Calculated properties

crystal	space group	system	functional	remark	result
F-43m SiGe host with bismuth incorporated at 3.12% of the germanium lattice positions (7.3×10²⁰ cm⁻³)	-	ordered alloy, periodic array of neutral dopants, at the undoped r2SCAN lattice, no spin-orbit coupling	TASK on r²SCAN geometries	the same calculation in HSE06 missed its lab check	rigid-band conductivity effective mass of the pure host at the same free-electron density 0.353 m_0; unscreened plasmon energy of the undoped host at matched electron density in the rigid-band approximation (RBA) 1.69 eV
gas-phase dissociative electron attachment e⁻ + ZrCl2(NEt2) → ZrCl(NEt2)⁻ + Cl	-	-	r²SCAN-D4//ωB97X-D3(BJ)	not checked against measurements	minimum energy thermochemically required for the reaction at 0 K 4.69 eV
amorphous SiO2 with 4.1 OH/nm²	-	band of the Hf-N stretch of N bonded to two C and Hf (mixed with the skeletal bend at N bonded to two C and Hf; one mode per cell) at the reacting site after the step O-H* + O-Hf(C5H5)(NMe2)2* → (O)2Hf(C5H5)(NMe2)* + HNMe2 (earlier: HfCp(NMe2)3 binds at O-H and loses NMe2 as HNMe2), 1.5 nm² cell	r²SCAN+rVV10	one small patch, and a learned potential made the glass; the product may have lower forms	average length of the stretching bonds 2.073 Å; Cartesian harmonic force constant k coupling the two atoms along their bond 13.5 eV/Å²
N3Nb4	I4/mmm, No. 139	Al at an interstitial site (Al_{i})	optB86b-vdW on r²SCAN geometries	not checked against measurements	solution energy of Al relative to bulk Al 4.66 eV
otherwise bare GaN(11-20)	-	reaction H2(g) + CH3* → H* + CH4(g) (exchange with a surface group; the molecule's H atom bonds to the surface group's C atom, and the rest of the molecule stays on the surface) at a surface Ga atom, a neighbouring N bears H, 1.14 nm² cell	ωB97M-V//r²SCAN+rVV10	not checked against measurements	E(separated products) − E(separated reactants) 0.29 eV; reaction energy from separated reactants to adsorbed products, before desorption -0.07 eV; desorption energy E_des (gaseous product) 0.37 eV
CH3CH(CH3)NC(CH3)NC(CH3)CH3 adsorbed on the Cu (111) facet	-	-	RPBE//rev-vdW-DF2	the same calculation in rev-vdW-DF2 missed its lab check	surface binding energy of the adsorbate, E_b (negative if bound) 1.11 eV; ΔE_form with CH4, NH3 and H2 gases as the energy reference 10.42 eV
amorphous phase of In-Ga-Zn-O with 2:3:1 cation stoichiometry	-	Ga atom (neighbours O at 1.83, 1.84 and 1.87 Å; nearest metal In at 2.95 Å; 1.89 Å from the defect) with the most spin in its sphere at an O vacancy holding one H (charge 0; as H on metal; the missing O was bonded to 1 In and 2 Ga; nearest metals Ga at 1.9 Å, In at 1.9 Å, Ga at 2.1 Å, Ga at 3.1 Å and Ga at 3.6 Å)	LAK on r²SCAN geometries	not checked against measurements; a learned potential made the glass; the isotropic part lacks core polarization; this form is never the stable one in HSE06	isotropic hyperfine parameter for ⁶⁹Ga 1872 MHz; smallest-magnitude principal component of the ⁶⁹Ga HFC tensor 1804 MHz; intermediate-magnitude principal value of the ⁶⁹Ga hyperfine tensor 1805 MHz; largest-magnitude ⁶⁹Ga A-tensor principal component 2006 MHz
cubic P2Si	-	r2SCAN structure	LAK + Boltzmann transport with a constant mean free path	the same calculation in r2SCAN missed its lab check; the mean Hall coefficient's sign depends on the scattering that is assumed	ordinary R_H (295 K, B → 0) 22.2 ×10⁻¹⁰ m³/C
amorphous In-Zn oxide (In:Zn = 1:1)	-	Zn atom (bonded to 4 O; 3.87 Å from the defect) at an O vacancy holding one H (charge -1; as H on metal; the missing O was bonded to 4 In; nearest metals In at 1.9 Å, In at 2.1 Å, In at 2.3 Å, In at 2.6 Å and Zn at 3.1 Å)	HSE06 on r²SCAN geometries	such values missed their lab check; a learned potential made the glass; it may ionize in a larger cell; metals trap two of the electrons, and in HSE06 such forms are almost never as stable as charge +1	⁶⁷Zn NMR quadrupolar coupling parameter C_Q 26.8 MHz
vitreous GeS2	-	reaction Ge-S + HF → Ge-F + H-S of one molecule with one Ge-S bond, at one 2.14 Å bond picked for a low product, with the attacked Ge bonded to 3 S, and the leaving S to 2 Ge at an angle of 100° to the bond	r²SCAN on r²SCAN+rVV10 geometries	the same calculation in r2SCAN+rVV10 missed its lab check on reaction energies; a learned potential made the glass; the molecule splits at another bond first; the attacked bond doesn't fully break	Δ_rE relative to the infinitely separated molecule and glass, negative if exoergic -0.71 eV
the gas-phase reaction [MoCl4]2 → 2 MoCl4	-	-	r²SCAN-D4//PBE0-D3(BJ)	not checked against measurements; a ground state's spin is unsure	dissociation enthalpy ΔH at 298 K 39.1 kJ mol⁻¹
asymmetric 43.2° grain boundary (5 -8 4)/(-10 -2 1) (Σ35) in fcc Ir	-	-	DFT (r2SCAN)	not checked against measurements	interfacial energy of the grain boundary 2.08 J m⁻²
bare Ru(0001)	-	reaction MoO2Cl2 → MoOCl2* + O* at a full inhibitor layer of butanethiol (bound by BuSH → C4H9S* + ½ H2; 5.7 per nm²), 1.57 nm² cell	rev-vdW-DF2//r²SCAN+rVV10	not checked against measurements; the inhibitors move aside, over an unknown barrier; the top may be a constrained point on the way into the layer	apparent activation energy relative to the separated reactants 1.47 eV; transition-state destabilization by the inhibitor (positive if raised), inhibited minus uninhibited surface at their respective best sites 3.99 eV
the gas-phase dissociative ionization e⁻ + AlH2Et → AlH2 + C2H5⁺ + 2 e⁻	-	-	CCSD(T)//ωB97X-D3(BJ)	not checked against measurements	minimum energy thermochemically required for the reaction at 0 K 11.35 eV
gas-phase dissociation SiMe2(vinyl)⁺ → SiMe(vinyl)⁺ + CH3	-	-	ωB97M-V//ωB97X-D3(BJ)	not checked against measurements	E_diss at 0 K 4.24 eV
Si3N4 on the polar faces of Al0.25Ga0.75N	-	N vacancy (charge -1; 2.3 Å into the amorphous Si3N4 from the interface at the N face (000-1) of Al0.25Ga0.75N; nearest its centre are H at 1.2 Å, N at 1.8 Å and Si at 2.0 Å) in a stack	PBEsol on HSE06 geometries	atoms' shifts narrowly missed their lab check; one small model of the interface; includes a wider rearrangement of the stack; a bond of the stack has broken	initial-state shift in the 1s binding energy of one nitrogen atom caused by the defect centered 1.8 Å away -1.25 eV; initial-state shift in the 2p binding energy of one silicon atom caused by the defect centered 2.0 Å away -1.74 eV; initial-state shift in the 2p binding energy of one silicon atom caused by the defect centered 2.1 Å away -0.76 eV; initial-state shift in the 2p binding energy of one silicon atom caused by the defect centered 2.2 Å away -0.08 eV; initial-state shift in the 2p binding energy of one silicon atom caused by the defect centered 2.4 Å away -1.17 eV; defect-induced N 1s XPS binding energy shift in the initial-state approximation for the one atom of the lower-valued of 2 types located 2.6 Å from the center of the defect -0.29 eV
single Rh adatom on suspended graphene containing a divacancy with its 4 edge atoms alternately replaced by N and O	-	where it lands	r²SCAN+rVV10	-	Rh Bader charge 0.66 e; Hirshfeld magnetic moment of Rh 1.66 μB; total magnetic moment 2 μB; minimum Rh–N distance 2.12 Å; minimum Rh–O distance 2.27 Å
gaseous SiOFBr	-	name: bromofluorooxosilicon	binary-encounter-Bethe (BEB) theory on Hartree-Fock orbitals with an ωB97M-V threshold	not checked against measurements	electron-impact ionization rate constant (Maxwellian EEDF, T_e = 2 eV) 8.8e-17 m³/s; electron-impact ionization rate constant (Maxwellian EEDF, T_e = 3 eV) 9.7e-16 m³/s; electron-impact ionization rate constant (Maxwellian EEDF, T_e = 5 eV) 7.8e-15 m³/s; electron-impact ionization rate constant (Maxwellian EEDF, T_e = 10 eV) 4.7e-14 m³/s
entrance-channel complex of the gas-phase MoOCl4 + c-(OSiH2OSiH2) → MoO(OSiH2OSiH2Cl)Cl3 reaction	-	singlet; second reactant: a molecular model of a siloxane ring of two Si; surface modeled: silica	r²SCAN-D4//ωB97X-D3(BJ)	not checked against measurements	ΔH_298 with respect to the isolated reactants -70.0 kJ mol⁻¹
isolated P⁰–Sr⁰ atom pair	-	lowest electronic state found, head-on collision, by centre-of-mass energy	scalar-relativistic CCSD(T)	not checked against measurements	distance of closest approach at 1000 eV 0.523 Å; distance of closest approach at 3000 eV 0.3461 Å
reaction Mo(N(CH3)2)(NH)* → Mo(N(CH3)2)* + NH* on Mo/N-terminated β-Mo2N(001)	-	-	r²SCAN+rVV10//rev-vdW-DF2	this method puts whole depositions too far uphill	ΔE_rxn (species adsorbed separately) 0.85 eV
TiN(001)/a-HfO2/TiN(001) MIM structure with 5.2 added oxygen atoms per nm²	-	added Cl atom (bonded to 1 Ti at 2.43 Å and 1 Hf at 2.64 Å with an angle of 119°; 2.3 Å into the amorphous HfO2 from the electrode's outer plane) at interstitial Cl (2.3 Å into the amorphous HfO2 from the electrode's outer plane) in a stack	LAK ΔSCF on r²SCAN geometries	atoms' shifts narrowly missed their lab check; one small model of the interface; the stack has a lower, rebuilt form; includes a wider rearrangement of the stack; the oxide's binding energies are probably too high	Cl 2p3/2 CEBE (zero at E_F, scale calibrated to one measured line) 198.37 eV
gaseous trimethoxy(phenyl)silane (SiPh(OMe)3)	-	C atom (bonded to H and 2 C; C-C 1.39 Å; the higher in binding energy of 2 such), isolated molecule	HSE06 ΔSCF on r²SCAN+rVV10 geometries	-	C 1s photoelectron peak position on a vacuum-referenced binding-energy scale calibrated with one experimental line 290.25 eV; XPS chemical shift of C 1s vs. C bonded to 4 H in CH4(g) -0.59 eV
abstraction VCl4(g) + H(g) → VCl3(g) + HCl(g)	-	-	ωB97M-V//ωB97X-D3(BJ)	this method missed its lab check on activation energies	ΔH‡ (298 K, triplet path, vs. separated reactants) 14.1 kJ mol⁻¹